DFT results

1. In_Hf near the a-HfO<sub>2</sub>/a-InGa<sub>3</sub>Zn<sub>2</sub>O<sub>8</sub> interface, a-HfO<sub>2</sub> side, 5.7 Å from interface 2, site with 7 O nearest neighbors: DFT (r2SCAN) (remark: one site in one model; a metastable level in HSE06; the glass itself may hold the carrier; involves a charge at which the stack's own anions bond to each other; not converged with the cell's size; the same calculation in HSE06 missed its lab check) E<sub>t</sub> − E<sub>v</sub> (+1/0), a-InGa<sub>3</sub>Zn<sub>2</sub>O<sub>8</sub> 0.50 eV
2. N_O near the a-Al<sub>2</sub>O<sub>3</sub>/a-InGa<sub>3</sub>Zn<sub>2</sub>O<sub>8</sub> interface, a-InGa<sub>3</sub>Zn<sub>2</sub>O<sub>8</sub> side, 2.5 Å from interface 1, local coordination 2 Ga + 2 Zn: TASK (remark: one site in one model; a metastable level in HSE06; includes a wider rearrangement of the stack; not converged with the cell's size; an unsure charge correction; the same calculation in HSE06 missed its lab check) E<sub>t</sub> − E<sub>v</sub> (+3/+2), a-InGa<sub>3</sub>Zn<sub>2</sub>O<sub>8</sub> 1.44 eV, E<sub>t</sub> − E<sub>v</sub> (+2/+1), a-InGa<sub>3</sub>Zn<sub>2</sub>O<sub>8</sub> 1.59 eV